DFT results

[DFT-r2SCAN] intermetallic TaAu₂ [Immm, orthorhombic]: net moment = 0.0 μB per atom
[DFT-HSE06] HoInO₃ (holmium indium oxide) [P6₃cm, hexagonal] (remark: 4f levels left out): calculated least direct gap = 3.76 eV, calculated band gap with spin-orbit coupling = 3.49 eV
[the study of a defect (r²SCAN, against HSE06's band edges)] Ba₆Ge₂O [P2₁/c, monoclinic], Brᵢ defect: defect's formation energy in mid-gap, under the growth that favours it = 0.41 eV, interstitial's formation energy in mid-gap, from its element = -3.58 eV
[DFT-r2SCAN] intermetallic Fe₈Pt [I4/mmm, tetragonal]: bulk modulus = 192 GPa